Within PBEsol, tetragonal BaCdAgGe₂ (space group I4̄m2, #119) is found to have a formation energy of -0.41 eV/atom.

CaGa2S2Se2 (space group Cccm) (on the lattice of SrGa2S2Se2) was studied in r²SCAN, where its theoretical band gap equals 2.59 eV.

cubic Cu₃AsSe₄ (space group P4̄3m, #215) (P = 0.5 GPa) was studied in r²SCAN (remark: without LO-TO splitting), where its highest zone-center phonon frequency equals 216 cm-1.

Ba2Y2O5 (space group C2/m) (-4.5% uniaxial strain along [100], other dimensions held) was studied in LDA, where its theoretical band gap equals 2.63 eV.

tetragonal ordered Zn₀.₄Hg₀.₆Te (space group I4̄m2, #119) was studied in evGW0@r2SCAN, where its theoretical band gap equals 0.76 eV.

Within WC, rhombohedral ordered Sc₀.₅In₀.₂₅Al₀.₂₅N (space group R3̄m, #166) is found to have a theoretical smallest direct gap of 2.048 eV.

Within HSEsol, tetragonal Al₃As₂Sb (space group I4̄m2, #119) is found to have a lowest optical phonon at the zone centre (negative if imaginary) of 74.75 cm⁻¹.

SnSi2Ge2O9 (space group C2) was studied in r²SCAN, where its mean distance from Ge to its 4 nearest neighbours equals 1.810 Å and its mean distance from Si to its 4 nearest neighbours equals 1.633 Å.